Calculated properties

formula  system  functional  remark  result
monoclinic hafnia  In_{Hf}-Nb_{Hf}, charge -1, spin 1/2, about C1 symmetry, nucleus: Hf with 7 O at 2.05 to 2.25 Å, 3.4 Å from the atom with the most spin  PBEsol on HSE06 geometries  hardly checked against measurements for such a metal; the isotropic part lacks core polarization  A_iso(¹⁷⁷Hf) 4.41 MHz; dipolar ¹⁷⁷Hf hyperfine coupling constant T (A∥ = a_iso + 2T) 0.68 MHz
interstitial O near the Al2O3/In0.5Ga0.5As(001) interface, the In0.5Ga0.5As being As-terminated  0.4 Å into the In0.5Ga0.5As from interface 1, the upper As-terminated (001) face of In0.5Ga0.5As against Al2O3, bonded to 3 Al at charge 0, bonded to 3 Al at charge -2  TASK  one site in one model; the defect moves or rebonds away from this site; its depth differs with its charge; the same calculation in HSE06 missed its lab check  disproportionation energy U_eff for 2 D^q → D^(q+1) + D^(q−1), q = -1 1.73 eV